Simulation summary

Calculations on ZnO in the rock-salt structure with Be occupying 4 of the 16 Zn sites in the cell (1 SQS cell, stress = 0) with HSE06 on r2SCAN+rVV10 geometries (remark: not checked against measurements; the rock-salt cell is probably only metastable; the rock-salt cell is far from its ideal form; functionals give different forms of the rock-salt cell) yield an energy relative to 0.75 wurtzite ZnO + 0.25 wurtzite BeO of 448.9 meV per formula unit.